DFT results

crystal  system  theory  shortest Ag-Ag internuclear distance in the cluster [angstrom]  nearest-neighbour distance to surface Rh [angstrom]  sum of the Bader charges of the cluster atoms [e]  Σm_Hirshfeld over the cluster atoms (spin only) [μ_B]  adhesion energy relative to the free cluster frozen in its supported geometry (positive = bound) [eV]
Ag3/Rh(111)  lowest-energy flat-lying configuration  PBEsol  2.80  2.70  0.21  0.0  6.00